Simulation summary

Be2Ge2As3P (C2), oxygen substitutional on phosphorus by HSE → (0/+1) donor level above the valence band 0.08 eV, (0/+1) donor level below the conduction band 1.24 eV, (−1/0) acceptor level above the valence band 0.76 eV, (−1/0) acceptor level below the conduction band 0.56 eV, (−2/−1) double acceptor level above the valence band 1.18 eV, (−2/−1) double acceptor level below the conduction band 0.15 eV
laurionite-type barium hydroxide iodide, fluorine substitutional on oxygen by r2SCAN+rVV10 with HSE06 band edges → (−1/+1) transition level above the valence band 3.02 eV, (−1/+1) transition level below the conduction band 2.25 eV